Simulation summary

At the PBEsol level, a substitutional Co atom in face-centered cubic Ir (doped with 6.25% cobalt) shows a spin polarisation near the Fermi level of -2.05 %. According to PBEsol, Ta2WVS8 [P-6m2] has a spin polarisation near the Fermi level of -5.89 % and a largest spin moment on one atom of 0.967 μB. According to r²SCAN, neutral La on the Sr site in cubic Fe4LaSr3O12 [Im-3m, No. 229] (supercell of 40 atoms) (remark: doubtful) has a spin polarisation near the Fermi level of -4.72 %. According to PBEsol, cubic CrNaF6 [Fm-3m, No. 225] has a spin polarisation near the Fermi level of 99.52 % and a largest spin moment on one atom of 0.868 μB. According to r²SCAN, a Pb-on-P substitution (site 1 of 4) in triclinic CrSi4P4 [P1, No. 1] (sublattice concentration 1/16) (remark: doubtful: the average over energy may be far from the value at the Fermi level itself, and can even change the other way) has a spin polarisation near the Fermi level of -83.87 %. At the PBEsol level, the (110) surface plane of tetragonal Pt5Cr [P4/mmm, No. 123] (d_slab = 7.7 Å) (remark: doubtful: the cells may be in different spin or electronic states, so their differences needn't come from the stated change) shows a spin polarisation near the Fermi level of -1.38 % and a largest spin moment on one atom of 2.717 μB. According to r²SCAN, a Ni-on-Zn substitution in tetragonal ZnFeLa2C [P4/mmm, No. 123] (sublattice concentration 1/6) has a spin polarisation near the Fermi level of -14.24 % and a largest spin moment on one atom of 1.584 μB. At the HISS level, the (110) surface of Hf5Fe4Cu [P4/mmm] (8.7 Å film) (remark: doubtful) shows a spin polarisation near the Fermi level of 5.98 %. According to r2SCAN+D3(BJ), orthorhombic MoTaV2S8 [Imm2, No. 44] has a spin polarisation near the Fermi level of -9.15 % and a largest spin moment on one atom of 1.041 μB. At the r²SCAN level, a vanadium-on-Sc substitution in tetragonal SnTiSc2N [P4/mmm, No. 123] (sublattice concentration 1/12) shows a spin polarisation near the Fermi level of 4.60 % and a largest spin moment on one atom of 1.925 μB. According to r²SCAN, Hf2TiCrN4 [I-4m2] has a spin polarisation near the Fermi level of 23.88 % and a largest spin moment on one atom of 2.807 μB. At the HSE06 level, Mn substituting for Ti (site 1 of 2) in Ti4ZnInO2 [P-6m2] (1 in 16) shows a spin polarisation near the Fermi level of -0.99 %, a net spin moment of the cell of 4.057 μB and a largest spin moment on one atom of 4.136 μB. According to PBEsol, the (110) surface plane of cubic TbPo [Fm-3m, No. 225] (d_slab = 9.0 Å) has a spin polarisation near the Fermi level of -84.15 % and a largest spin moment on one atom of 5.646 μB. At the PBEsol level, a neutral Ru vacancy in tetragonal RuMnLaC2 [I-4m2, No. 119] (supercell of 25 atoms) shows a spin polarisation near the Fermi level of -20.04 %, a net spin moment of the cell of 4.306 μB and a largest spin moment on one atom of 1.836 μB. At the HSE06 level, Fe substituting for Ti in L12 TiPd3 [Pm-3m] (1 in 8) shows a spin polarisation near the Fermi level of -15.06 %, a net spin moment of the cell of 4.943 μB and a largest spin moment on one atom of 3.938 μB. According to PBEsol, the (100) surface of YbFe4Ge2 [P42/mnm] (3.5 Å film) (remark: doubtful) has a spin polarisation near the Fermi level of -24.50 %.